DFT results

## PtZn3 (I4/mmm, #139), (112) face
r²SCAN results
work function: 4.7 eV

## CsGaSb4 (Pnma, #62)
r²SCAN results
magnetic moment: 0.0 μB per atom

## Cs16Ag7Bi8InBr48 (I4/m, #87)
HSEsol results
formation energy: -1.2 eV per atom

## PoO(TeO3) (Ima2, #46)
HSE06 with spin-orbit coupling where it matters, at 300 K results
density-of-states mass of the electrons in HSE06: 1.17 mₑ

## CsRb3V4F12 (P6_3/mmc, #194)
HSE06 results
formation energy: -3.1 eV per atom

## LiPr2BN2Te2 (C2, #5)
r2SCAN+rVV10 results
remark: 4f moments left out; the magnetic order is undecided
largest atomic moment: 0.10 μB
magnetisation: 0.02 T
size of the spin polarisation at Fermi level: 43 %

## Ba3HfO5 (I4/mcm, #140)
an estimate of Ce³⁺'s light (r2SCAN+U ΔSCF and a learned potential's force constants) results
remark: in a strongly distorted host
estimated Stokes shift of Ce³⁺: 0.83 eV
estimated width of each of Ce³⁺'s two emission bands at 300 K: 363 meV

## Ni4SnSb12 (Im-3, #204), (100) face, no spin
r²SCAN results
surface energy: 0.4 J/m²

## Ba4TiN4 (P-1, #2)
r2SCANh results
magnetic moment: 0.0 μB per atom

## Sr2HfGeO6 (I4/m, #87)
the Bethe-Salpeter equation (on r2SCAN's bands) results
binding energy of the lowest singlet exciton by the Bethe-Salpeter equation: 0.593 eV
height of the first bright exciton above the lowest singlet: 418 meV
separation of the lowest singlet from the first that isn't dark: 418 meV
height of the lowest singlet exciton above the lowest triplet: 190.1 meV

## Li4Ba2CaSi2N6 (C2/m, #12)
r²SCAN results
density: 4.13 g/cm³
energy above competing phases: 57 meV/atom
cohesive energy: 4.37 eV/atom

## K2Nd18Te21 (P-62m)
r2SCAN+rVV10 results
volume: 34 Å³ per atom

## ordered RuTe0.5S1.5 (R3, #146)
r2SCAN+rVV10 results
bulk modulus: 162 GPa

## ordered In0.75Ga0.25N (Pmn2_1, #31), (120) face
r2SCAN+rVV10 results
surface energy: 1.8 J/m²

## Hf4Ge2SbTe (Amm2)
r²SCAN results
volume: 21 Å³ per atom

## BaAu (Cmcm, #63), (150) face
r²SCAN results
surface energy: 0.5 J/m²

## Lu3Ni7B2 (P6_3/mmc, #194)
r²SCAN results
bulk modulus: 161 GPa

## LiTlO2 (I41/amd)
r2SCAN+rVV10 results
density: 8.59 g/cm³
cohesive energy: 3.71 eV/atom

## Na2RuNbO6 (Imma, #74)
r²SCAN results
magnetic moment: 0.0 μB per atom

## IrPt6ZnSi4 (P-43m, #215)
OFR2 results
volume: 15 Å³ per atom

## AcN (Fm-3m, #225)
r2SCAN+rVV10 results
magnetic moment: 0.0 μB per atom

## Ti2Cr2C3 (C2/m, #12)
r²SCAN results
volume: 10 Å³ per atom

## TlMgI3 (Pnma, #62)
r²SCAN results
density: 5.55 g/cm³
energy above competing phases: 4 meV/atom
cohesive energy: 2.55 eV/atom

## Mn2FeRh4Sb (I41/amd), (110) surface
r²SCAN results
work function: 4.7 eV

## ordered CaSe0.5S0.5 (P6_3/mmc, #194)
r2SCAN+rVV10 results
volume: 24 Å³ per atom

## TiAl2Si (I4/mmm, #139)
r²SCAN results
shear modulus: 93 GPa
Young's modulus: 223 GPa

## ordered RhIn0.5Al0.5 (Fm-3m, #225)
r2SCAN+rVV10 results
magnetic moment: 0.0 μB per atom

## MgZr3C2N2 (R-3m, #166)
r²SCAN results
volume: 12 Å³ per atom

## ThHfZrN4 (Cmc2_1, #36)
r²SCAN results
density: 9.85 g/cm³
cohesive energy: 7.18 eV/atom
states at Fermi level: 0.017 per eV per atom

## Li4UO5 (I4/m, #87)
r²SCAN results
calculated least direct gap: 2.39 eV

## SrTa2O6 (Pbcn, #60)
HSE06, of the electrons alone, at long wavelengths results
birefringence: 0.067
refractive index: 1.932

## Ba2Hf6N9 (P-31m, #162)
r2SCAN, harmonic results
lowest optical phonon at Γ (negative if imaginary) by r2SCAN: 69 cm⁻¹
highest phonon at Γ without the LO shift by r2SCAN: 619 cm⁻¹
lowest phonon among the waves that double the cell (negative if imaginary) by r2SCAN: 35 cm⁻¹
most imaginary phonon (negative, or 0 if there is none) by r2SCAN: 0 cm⁻¹
top of the phonon spectrum by r2SCAN: 661 cm⁻¹
mean phonon frequency by r2SCAN: 325 cm⁻¹